First-principles data

C12H28Br12Cu6N4Pb (space group R-3); r²SCAN+rVV10; volume: 12.9 Å³ per atom